{"formula": "AlB2-type ScB2", "sg": "P6/mmm", "case": "(10-11) surface, 8.5 Å film", "xc": "PBEsol", "work function [eV]": 3.86, "expt.": "ScB2 (P6/mmm): work function 2.9 eV (Richardson constant 4.6 A/cm2K2)"}